Compound, System, Functional, Remark, Fermi contact term of the ⁶⁹Ga nucleus [MHz], ⁶⁹Ga principal HFCC (smallest in magnitude) [MHz], ⁶⁹Ga hyperfine principal value (intermediate in magnitude) [MHz], Gallium-69 principal hyperfine parameter A of largest magnitude [MHz]
amorphous Ga₂O₃ (a-Ga₂O₃), "Ga atom (neighbours O at 1.90, 1.92, 1.95, 1.99 and 2.01 Å; nearest metal Ga at 2.83 Å; 4.2 Å from the defect) at interstitial H (charge 0; as H on metal; nearest metals Ga at 1.8 Å, Ga at 2.2 Å, Ga at 2.6 Å, Ga at 2.8 Å and Ga at 3.4 Å)", LAK on r²SCAN geometries, a learned potential made the glass; the isotropic part lacks core polarization; this form is never the stable one in HSE06, 10.9, 9.6, 9.6, 13.4
amorphous InGaZnO4, "Ga atom (neighbours O at 1.82, 1.83 and 1.83 Å; H at 1.66 Å; nearest metal Ga at 2.84 Å; 1.66 Å from the defect) at an O vacancy holding one H (charge 0; as H on metal; the missing O was bonded to 1 Ga and 2 Zn; nearest metals Zn at 1.9 Å, Ga at 1.9 Å, Zn at 2.2 Å, Ga at 2.8 Å and Zn at 2.9 Å)", r2SCAN, not checked against measurements; a learned potential made the glass; the structure isn't a minimum in HSE06; this method's Ga and In couplings were 30 to 70% too small in two measured radicals; the isotropic part lacks core polarization; this form is never the stable one in HSE06, 205, 193, 193, 231